Computed values

compound	space group	case	method	remark	result
orthorhombic Zn2Ba	Imma, orthorhombic	-	SOGGA	-	average DOS within approximately ±0.4 eV of the Fermi level 0.659 states/eV per atom
tetragonal TlAuPd2	P4/mmm, tetragonal	-	DFT-r2SCAN	-	average DOS within approximately ±0.4 eV of the Fermi level 0.351 states/eV per atom
Ti3HfSSe7	Cm	-	DFT-PBEsol	-	average DOS within approximately ±0.4 eV of the Fermi level 0.309 states/eV per atom
orthorhombic Ag2MgTeSe4	Cmmm, orthorhombic	-	SCAN+rVV10	-	average DOS within approximately ±0.4 eV of the Fermi level 0.504 states/eV per atom
Pt3ZrTeSe7	P3m1	at 1.5 GPa	GFN1-xTB (tight binding)	doubtful: it relaxed to a cell whose proportions differ from the given one's by over 8%	average DOS within approximately ±0.4 eV of the Fermi level 0.691 states/eV per atom
orthorhombic Zn2LaSrSi2	Pmma, orthorhombic	-	N12	-	average DOS within approximately ±0.4 eV of the Fermi level 0.534 states/eV per atom
orthorhombic IrTiO4	Pmmm, orthorhombic	-	DFT-r2SCAN	-	average DOS within approximately ±0.4 eV of the Fermi level 0.290 states/eV per atom; energy relative to the I41md ordering -24.01 meV atom⁻¹
TiCo2Ge	P42/mmc	-	DFT-r2SCAN	-	average DOS within approximately ±0.4 eV of the Fermi level 0.396 states/eV per atom; spin polarisation in the vicinity of the Fermi level 78.51 %; largest local magnetic moment (spin contribution) 1.190 μ_B; energy relative to the Fm-3m ordering 215.1 meV atom⁻¹
tetragonal AlW2Nb	I41/amd, tetragonal	-	DFT-HSE06	-	average DOS within approximately ±0.4 eV of the Fermi level 0.622 states/eV per atom
hexagonal Ru3Zr3Si2Ge	P-6, hexagonal	-	DFT-PBEsol	-	average DOS within approximately ±0.4 eV of the Fermi level 0.499 states/eV per atom; total energy with respect to the P-62m configuration with 50% unlike-atom pairs -53.14 meV atom⁻¹
monoclinic In2Au3Ag3	C2, monoclinic	+3% (001) biaxial strain	SOGGA	-	average DOS within approximately ±0.4 eV of the Fermi level 0.312 states/eV per atom
monoclinic Al9Ag2Cu4	C2/m, monoclinic	ε_[010] = -0.75%, uniaxial	AM05	-	average DOS within approximately ±0.4 eV of the Fermi level 0.317 states/eV per atom
tetragonal Al6AuAgTi8	I4/mmm, tetragonal	-	DFT-r2SCAN	-	average DOS within approximately ±0.4 eV of the Fermi level 0.847 states/eV per atom
orthorhombic CoGe2	Cmce, orthorhombic	ε_[100] = +2%, uniaxial	optB88-vdW	-	average DOS within approximately ±0.4 eV of the Fermi level 0.466 states/eV per atom
In3Al3P5Sb	P3m1	-3% biaxial strain in the (10-10) plane	DFT-PBEsol	-	average DOS within approximately ±0.4 eV of the Fermi level 0.088 states/eV per atom; total energy per atom referenced to zero strain 16.43 meV atom⁻¹; mean in-plane normal stress in the tension-positive convention -3.816 GPa
D8m Mo5Si3	-	at p = 4 GPa	DFT-r2SCAN	-	average DOS within approximately ±0.4 eV of the Fermi level 0.596 states/eV per atom
rhombohedral Bi2In3Au9Sb	R3, rhombohedral	at p = 4 GPa	DFT (LDA)	-	average DOS within approximately ±0.4 eV of the Fermi level 0.331 states/eV per atom
rhombohedral Ni2CoRuSi8	R-3m, rhombohedral	at p = 9 GPa	DFT-r2SCAN	-	average DOS within approximately ±0.4 eV of the Fermi level 0.228 states/eV per atom
Ta5Nb3Mn4In4	I4mm	at 7.5 GPa	DFT-HSE06	-	average DOS within approximately ±0.4 eV of the Fermi level 0.439 states/eV per atom
orthorhombic Ag2CuAu9	Cmmm, orthorhombic	-	DFT-HSE06	-	average DOS within approximately ±0.4 eV of the Fermi level 0.227 states/eV per atom
tetragonal Zn2PdAgTi8	I4/mmm, tetragonal	-	r²SCAN-L	-	average DOS within approximately ±0.4 eV of the Fermi level 0.741 states/eV per atom
Nb4CuTe8	F-43m	on the lattice of V4CuTe8	DFT-HSE06	-	average DOS within approximately ±0.4 eV of the Fermi level 0.643 states/eV per atom
TiRe3S4Se4	P3m1	-	rVV10	-	average DOS within approximately ±0.4 eV of the Fermi level 0.840 states/eV per atom
orthorhombic ordered SrPbSi0.5Ge0.5	Imma, orthorhombic	using the Sr2Ca2SiGe cell parameters	DFT-r2SCAN	-	average DOS within approximately ±0.4 eV of the Fermi level 0.552 states/eV per atom